Calculated properties

We ran RPBE on FeSi (iron monosilicide) (P213) (using the RuSi cell parameters) and found that its magnetic moment is 0.5 μB/atom. Measurements on unstrained FeSi (phase not stated) find a saturation moment per atom of 0.1 μB (5 K, disordered alloy, per Fe atom, magnetisation measurements).
When PdPt2Ni (Pmmm) (-3.6% uniaxial strain parallel to [010]) is calculated with DFT-PBE, the magnetic moment is 0.4 μB/atom.
We ran MS2 on Mg2Mn4S5Se (P3m1) and found that its magnetic moment is 1.7 μB/atom.
We ran DFT-PBE on Mn6AlGaC2 (Fm-3m) (+1.6% uniaxial strain parallel to [111]) and found that its magnetic moment is 0.8 μB/atom.
We ran PW91 on BiVSe4 (P-6m2) and found that its magnetic moment is 0.2 μB/atom.
When BaNiCrF7 (C2) is calculated with PBE+U, the magnetic moment is 0.0 μB/atom.
We ran AM05 on MnRu3Pt2Pd2 (Pmmm) (on the lattice of MnFe3Pt2Pd2) and found that its magnetic moment is 0.1 μB/atom.
When FePtPdNi (Pmmm) is calculated with DFT-PBE, the magnetic moment is 1.2 μB/atom.
We ran DFT-PBE on NiGa2Se4 (I-42m) and found that its magnetic moment is 0.3 μB/atom.
When MoTaS3Se (P-6m2) (using the MoReS3Se cell parameters) is calculated with DFT-PBE, the magnetic moment is 0.0 μB/atom.
When NaCrSi3O8 (Pc) is calculated with PBE+U, the magnetic moment is 0.2 μB/atom.
When TaTiO4 (Cmmm) is calculated with DFT-r2SCAN, the magnetic moment is 0.1 μB/atom.
When WRuCo6 (P-6m2) is calculated with DFT-PBE, the magnetic moment is 0.5 μB/atom.
We ran DFT-r2SCAN on Th2CoAu3 (P-6m2) and found that its magnetic moment is 0.2 μB/atom.
We ran RPBE on Ba2TiTaO6 (P4/mmm) ((001) in-plane biaxial strain of +2%, no out-of-plane cell relaxation) and found that its magnetic moment is 0.1 μB/atom.
When RbK5Cr2O7 (Pc) is calculated with PBE+U, the magnetic moment is 0.0 μB/atom.
We ran DFT-PBE on Mn2FePtNi4 (Pmm2) (+3% biaxial strain in the (010) plane) and found that its magnetic moment is 1.4 μB/atom.
When Li2NiMn3O8 (R-3m) (biaxially strained by +1% in the (0001) plane) is calculated with DFT-PBE (remark: not the ground state; doubtful), the magnetic moment is 0.8 μB/atom. In experiments on unstrained LiNi0.5Mn1.5O4 (alloy, spinel), the saturation moment per atom is 0.469 μB (4.2 K).
When Tl2MnCoBr6 (P-3m1) is calculated with DFT-PBE, the magnetic moment is 0.8 μB/atom.
When NaMnSb (P4/nmm) (-1% uniaxial strain parallel to [110]) is calculated with DFT-PBEsol, the magnetic moment is 0.0 μB/atom.
When Na2Fe5Bi (Cmcm) is calculated with DFT-PBE, the magnetic moment is 1.4 μB/atom.
We ran DFT-r2SCAN on Li2FeTe2 (P-4m2) (AFM, alternating (001) planes) and found that its magnetic moment is 0.0 μB/atom.
We ran DFT-PBEsol on Co2SiO4 (cobalt orthosilicate) (Fd-3m) (ferromagnetic) and found that its magnetic moment is 0.9 μB/atom.
We ran PW91 on a sheet of V3Se4S2 and found that its magnetic moment is 0.1 μB/atom.